Formula	Symmetry	Method	Result
Ca2MnSbO6	P-1	r2SCAN+U	mean Bader charge on calcium atoms 1.61 e; mean Bader charge on manganese atoms 1.86 e; mean Bader charge on antimony atoms 3.04 e; mean Bader charge on oxygen atoms -1.35 e
V₂Cr₈Fe	C2/m	r2SCAN meta-GGA	mean Bader charge on vanadium atoms 0.41 e; mean Bader charge on chromium atoms -0.04 e; mean Bader charge on iron atoms -0.51 e
Pt₂B	P6₃/mmc	r2SCAN meta-GGA	mean Bader charge on platinum atoms -0.26 e; mean Bader charge on boron atoms 0.52 e
Ti6AuAl5	P2/m	r2SCAN meta-GGA	mean Bader charge on titanium atoms 0.89 e; mean Bader charge on gold atoms -2.49 e; mean Bader charge on aluminum atoms -0.57 e
SrIn₄Ga₃	P4/mmm	r2SCAN meta-GGA	mean Bader charge on strontium atoms 1.40 e; mean Bader charge on indium atoms -0.04 e; mean Bader charge on gallium atoms -0.42 e
NiPdTe₃	Cmc2₁	r2SCAN meta-GGA	mean Bader charge on nickel atoms 0.12 e; mean Bader charge on palladium atoms -0.15 e; mean Bader charge on tellurium atoms 0.01 e
Li₃Al₂	R3̄m	r2SCAN meta-GGA	mean Bader charge on lithium atoms 0.84 e; mean Bader charge on aluminum atoms -1.26 e
TlBSe3	Cc	r2SCAN meta-GGA	mean Bader charge on thallium atoms 0.61 e; mean Bader charge on boron atoms 0.83 e; mean Bader charge on selenium atoms -0.48 e
tetrafluorophosphorane	P2₁/c	r2SCAN+rVV10	mean Bader charge on phosphorus atoms 3.72 e; mean Bader charge on hydrogen atoms -0.47 e; mean Bader charge on fluorine atoms -0.81 e
FeCo₁₄Ge	P4/mmm	r2SCAN meta-GGA	mean Bader charge on iron atoms 0.29 e; mean Bader charge on cobalt atoms -0.01 e; mean Bader charge on germanium atoms -0.09 e
Mg3Ir2In	Cmmm	r2SCAN meta-GGA	mean Bader charge on magnesium atoms 1.59 e; mean Bader charge on iridium atoms -2.04 e; mean Bader charge on indium atoms -0.68 e
Sc₂Co₃Ga₄	Fmmm	r2SCAN meta-GGA	mean Bader charge on scandium atoms 1.51 e; mean Bader charge on cobalt atoms -0.52 e; mean Bader charge on gallium atoms -0.36 e
La4RuZn	F-43m	r2SCAN meta-GGA	mean Bader charge on lanthanum atoms 0.74 e; mean Bader charge on ruthenium atoms -1.88 e; mean Bader charge on zinc atoms -1.06 e
Nb₂NiGa₃	P6₃/mmc	r2SCAN meta-GGA	mean Bader charge on niobium atoms 0.73 e; mean Bader charge on nickel atoms -0.64 e; mean Bader charge on gallium atoms -0.28 e
Hf₄C₂N	C2/m	r2SCAN meta-GGA	mean Bader charge on hafnium atoms 1.58 e; mean Bader charge on carbon atoms -2.18 e; mean Bader charge on nitrogen atoms -1.96 e
troilite ferrous sulfide	-	r2SCAN meta-GGA	mean Bader charge on iron atoms 1.02 e; mean Bader charge on sulfur atoms -1.02 e
RbNaBeI₄	P2₁/m	r2SCAN+rVV10	mean Bader charge on rubidium atoms 0.84 e; mean Bader charge on sodium atoms 0.88 e; mean Bader charge on beryllium atoms 1.62 e; mean Bader charge on iodine atoms -0.84 e
Zr₂Fe₂Zn	Immm	r2SCAN meta-GGA	mean Bader charge on zirconium atoms 1.30 e; mean Bader charge on iron atoms -1.04 e; mean Bader charge on zinc atoms -0.51 e
SrLaMg₂	P4/mmm	r2SCAN meta-GGA	mean Bader charge on strontium atoms 1.13 e; mean Bader charge on lanthanum atoms 0.66 e; mean Bader charge on magnesium atoms -0.89 e
UWB₄	Pbam	r2SCAN meta-GGA	mean Bader charge on uranium atoms 1.62 e; mean Bader charge on tungsten atoms 0.79 e; mean Bader charge on boron atoms -0.60 e
CsK₂WF₆	P2₁/c	r2SCAN+U	mean Bader charge on cesium atoms 0.93 e; mean Bader charge on potassium atoms 0.90 e; mean Bader charge on tungsten atoms 2.19 e; mean Bader charge on fluorine atoms -0.82 e
Sc5Co2Au	I4/mcm	r2SCAN meta-GGA	mean Bader charge on scandium atoms 1.40 e; mean Bader charge on cobalt atoms -2.05 e; mean Bader charge on gold atoms -2.89 e
Sr₃TiTa₄O₁₅	Pc	r2SCAN meta-GGA	mean Bader charge on strontium atoms 1.67 e; mean Bader charge on titanium atoms 2.34 e; mean Bader charge on tantalum atoms 3.05 e; mean Bader charge on oxygen atoms -1.30 e
matlockite-type bismuth oxide iodide	-	r2SCAN+rVV10	mean Bader charge on bismuth atoms 1.78 e; mean Bader charge on oxygen atoms -1.24 e; mean Bader charge on iodine atoms -0.53 e
Zr₃VZn₈	R3m	r2SCAN meta-GGA	mean Bader charge on zirconium atoms 1.21 e; mean Bader charge on vanadium atoms 0.61 e; mean Bader charge on zinc atoms -0.53 e
CaMg₆Zn₆	P6/mmm	r2SCAN meta-GGA	mean Bader charge on calcium atoms 1.22 e; mean Bader charge on magnesium atoms 1.33 e; mean Bader charge on zinc atoms -1.50 e
Sc₆Te₂S	C2/m	r2SCAN meta-GGA	mean Bader charge on scandium atoms 0.93 e; mean Bader charge on tellurium atoms -1.88 e; mean Bader charge on sulfur atoms -1.85 e
Cu₅GeP	P4/mmm	r2SCAN meta-GGA	mean Bader charge on copper atoms 0.17 e; mean Bader charge on germanium atoms -0.20 e; mean Bader charge on phosphorus atoms -0.66 e
Ba₂Pd₆SnSb	C2/m	r2SCAN meta-GGA	mean Bader charge on barium atoms 1.36 e; mean Bader charge on palladium atoms -0.51 e; mean Bader charge on tin atoms 0.35 e; mean Bader charge on antimony atoms 0.01 e
C₂₆H₃₈N₂	P1̄	r2SCAN+rVV10	mean Bader charge on carbon atoms 0.07 e; mean Bader charge on hydrogen atoms 0.01 e; mean Bader charge on nitrogen atoms -1.07 e
Sc₃IrO₆	R3̄	r2SCAN meta-GGA	mean Bader charge on scandium atoms 2.09 e; mean Bader charge on iridium atoms 1.39 e; mean Bader charge on oxygen atoms -1.28 e
U₂Ti₃Si₄	P2₁/c	r2SCAN meta-GGA	mean Bader charge on uranium atoms 1.10 e; mean Bader charge on titanium atoms 1.20 e; mean Bader charge on silicon atoms -1.46 e